We ran optB86b-vdW on Zn at the Ga position in chalcopyrite copper gallium sulfide (substitution level 1/8) (remark: doubtful: it includes the strain energy of another functional's geometry) and found that its ΔE_sub is 0.34 eV. When Ca at the La position in perovskite lanthanum indate (substitution level 1/8) is calculated with AM05 (remark: doubtful: the moment doesn't fit the electron count, so bands are partly filled on this k-mesh), the total spin magnetic moment of the cell is 0.583 μ_B and the maximum local spin moment is 0.038 μ_B. We ran DFT-HSE06 on Zn at the Au position in Sr2AuGe3 in #69 (substitution level 1/4) and found that its density of states N(E) averaged over approximately E_F ± 0.4 eV is 0.204 states/eV per atom. We ran vdW-DF3-opt2 on the Nb6CN2 (10-10) surface in #162 (thickness t = 9.2 Å) and found that its E_vac − E_F is 3.89 eV. We ran DFT-PBEsol on the SrGaN (1 0 0) surface in #129 (thickness t = 5.7 Å) and found that its surface energy is 1.09 J m⁻². When ordered Ga0.25Al0.75P0.5Sb0.5 in #8 is calculated with WC (remark: doubtful), the m_e* is 0.16 m₀. When the CoPdSb2 (10-10) surface in #164 (thickness t = 10.3 Å) is calculated with r²SCAN+rVV10, the calculated band gap is 0.00 eV. We ran PET-MAD-S 1.6+D3(BJ) (machine-learned potential) on C at the Ge position (site 1 of 5) in Sn5Ge5Si2 in #156 (substitution level 1/15) and found that its ΔE_sub is 1.96 eV. When the LaCu2F6 (1 1 0) surface in #12 (thickness t = 14.7 Å) is calculated with DFT-HSE06, the maximum local spin moment is 0.519 μ_B. We ran HISS on ZnBi2F8 in #12 and found that its calculated min. direct gap is 6.920 eV and its hole effective mass (harmonic mean over directions) is 1.504 m₀. We ran r²SCAN+rVV10 on N at the S position (next to 1 Ti) in Ti2Sn3S6Se4 in #2 (substitution level 1/12) (remark: doubtful: it includes the strain energy of another functional's geometry) and found that its ΔE_sub is 2.00 eV. We ran r²SCAN+SOC on the NbIr8 (1 1 0) surface in #139 (thickness t = 11.6 Å) (remark: doubtful: it includes the strain energy of another functional's geometry) and found that its surface energy is 2.96 J m⁻². We ran HISS on neutral Ti on the Sc site in ScTiPd2 in #123 (calculated in a cell of 32 atoms) and found that its density of states N(E) averaged over approximately E_F ± 0.4 eV is 0.644 states/eV per atom. When the NiCuZnAl (1 1 0) surface in #216 (thickness t = 6.1 Å) is calculated with DFT-r2SCAN, the mean nearest-neighbor separation is 2.462 Å, the z_max − z_min of the slab's atomic positions is 4.260 Å and the minimum interatomic distance is 2.401 Å. We ran vdW-DF-C09 on Ni at the Cu position (site 2 of 2) in kesterite-type copper zinc germanium sulfide (12.5% Ni doping) and found that its total spin magnetic moment of the cell is 1 μ_B and its maximum local spin moment is 0.737 μ_B. When neutral interstitial H in PdCu2 in #139 (calculated in a cell of 27 atoms) is calculated with DFT-HSE06, the density of states N(E) averaged over approximately E_F ± 0.4 eV is 0.184 states/eV per atom.